First-principles data

compound	symmetry	case	functional	remark	result
Cs4 Cu1 Rb1 Sb2	R3̄m	-	HSE06	doubtful: it includes the strain energy of another functional's geometry	ΔE_f -0.40 eV/atom
Al2 As3 B1	Imm2	-	PBEsol	-	ΔE_f -0.17 eV/atom
As1 Pt3 Y1	I4mm	(100) slab, film thickness 6.0 Å	r²SCAN+SOC	-	E_surf 1.52 J/m^2
H1 Na1 Sb2 Sr3	Immm	(100) slab, film thickness 9.4 Å	HSE06	-	ionisation energy 2.66 eV
MgCdSSe	Pm	(010) surface, 18.7 Å film	HSE12	-	ionisation energy 6.81 eV
Li4 Np1 O5	I4/m	-	HSE06	doubtful	calculated largest gap near E_F 3.925 eV
Mg1 S2 Sc1	R3̄m	neutral Mg vacancy, 28-atom simulation cell, with respect to the elemental phases	r2SCAN	-	formation energy -0.36 eV
SiO2	Pmma	F substituting for O (site 2 of 4), 1 in 24	TASK	-	net magnetic moment of the simulation cell (spin only) 1 Bohr magnetons
Cu4 La3 Zn7	C2/m	neutral La vacancy (site 1 of 2), 28-site supercell	HSE06	-	DOS within ~0.4 eV of E_F 0.442 states/eV per atom
HfTaAu	P4/nmm	(100) surface, 5.1 Å film	HSE06	-	calculated E_gap 0.00 eV
S2 Ti1	C2/m	nanosheet, 2L	LDA	-	work function φ 6.03 eV
Co1 Te1 Y3	P2₁/m	-	PBEsol+DMFT	-	maximum long-time d-shell magnetic moment in the paramagnetic phase 0.163 Bohr magnetons; maximum equal-time d-shell moment 1.453 Bohr magnetons; mass enhancement m*/m 1.107
monoclinic InVO₄	C2/m	C substitutional on O (site 4 of 5), 1 out of 16	mBEEF	-	net magnetic moment of the simulation cell (spin only) 2 Bohr magnetons
Co1 W2	I4/mcm	(101) slab, film thickness 9.2 Å	r2SCAN	-	work function φ 4.72 eV
Ni1 Pd1 Ta1 Te3	-	neutral Te vacancy (next to 3 Pd and 1 Ta) in a sheet, 36-site supercell	r2SCAN	-	DOS within ~0.4 eV of E_F 0.379 states/eV per atom
Al1 Cr1 Mn1	I4mm	vanadium substitutional on Cr, 1 out of 9	HSE06	-	substitution energy E_sub -1.63 eV
In5Ga3As8	Pm	P substituting for As (site 4 of 8), 1 in 16	HSE12s	-	calculated largest gap near E_F 0.715 eV; calculated E_gap (HOMO-LUMO) 0.715 eV
Al1 As2 Ga3 N2	Pm	neutral Al vacancy, 32-site supercell	r2SCAN	-	DOS within ~0.4 eV of E_F 0.138 states/eV per atom
ordered Ga₀.₄Al₀.₆P	I4̄m2	Ge substitutional on P (site 1 of 3), 1 out of 25	r2SCAN	-	lattice parameter a 3.876 angstrom; lattice parameter c 27.38 angstrom; average bond length at the dopant site (4 nearest neighbors) 2.417 angstrom; volume change per atom 0.609 %
Ag1 Mo3	Cmmm	(010) slab, film thickness 4.3 Å	HSE06	-	DOS within ~0.2 eV of E_F 0.594 states/eV per atom
Ir3 Pt1 Si4 Y2	P4̄m2	neutral antisite Pt on the Si sublattice (site 3 of 3), 30-site supercell	PBEsol	-	DOS within ~0.4 eV of E_F 0.496 states/eV per atom
Ag3 P1 Te4	Pmn2₁	(100) slab, film thickness 8.7 Å	r2SCAN	-	ionisation energy 4.68 eV
Al1 Nb1 Ni2	P6₃/mmc	(101̄0) slab, film thickness 10.4 Å	r2SCAN	-	E_surf 3.03 J/m^2
Cd2 Ge1 Se4	I4̄	As substitutional on Se, 1 out of 20	PBEsol	-	calculated E_gap (HOMO-LUMO) 0.060 eV
Si1 Zr2	I4/mcm	Y substitutional on Zr, Y doping level: 25%	LDA	-	DOS within ~0.4 eV of E_F 0.939 states/eV per atom
Al1 Cu1 Ir1 Ti1	F4̄3m	(110) slab, film thickness 10.7 Å	HSE06	doubtful: it includes the strain energy of another functional's geometry	E_surf 1.88 J/m^2
ordered Hf₀.₇₅Ti₀.₂₅S₂	R3̄m	nanosheet, 3L	r²SCAN+SOC	-	electron affinity 5.59 eV
ordered Ba₀.₅Sr₀.₂₅Ca₀.₂₅	R3m	(112̄0) slab, film thickness 8.3 Å	r2SCAN	-	work function φ 2.40 eV
Hg2 Se2 Te3 Zn3	R3m	(112̄0) slab, film thickness 4.3 Å	HSE06	-	E_surf 0.16 J/m^2
Mg1 Sn1 Ti2	P4/mmm	Pb substitutional on Mg, Pb doping level: 12.5%	r2SCAN	-	lattice parameter a 4.186 angstrom; lattice parameter c 4.293 angstrom; average bond length at the dopant site (12 nearest neighbors) 3.013 angstrom; volume change per atom 0.924 %
Ag1 I1 In2 Te3	Cm	-	MACE-MPA-0 (machine-learned potential)	-	volume per atom 38.5 A^3/atom
Al3 Ga2 Ru1 Sc3	P31m	Zn substitutional on Ga, 1 out of 6	r2SCAN	-	DOS within ~0.4 eV of E_F 0.560 states/eV per atom